DFT results

formula	space group	functional	mean distance between the silicon site and the 6 closest atoms [Å]
SiSbTe3	P21/m	r²SCAN+rVV10	2.858
TiSiTa2C4	P2/m	DFT-r2SCAN	2.090
Si3Se4	C2/m	DFT-r2SCAN	2.632
In3Si2Bi2	C2/m	DFT-PBEsol	2.752
SiTeS4	P2/m	r²SCAN+D3(BJ)	2.347
ordered Si0.25Ge0.75O2	P2/m	DFT-r2SCAN	1.805
HfSiGe2O8	P2/m	DFT-r2SCAN	1.826
Ti4SiO	P2/m	DFT-PBEsol	2.786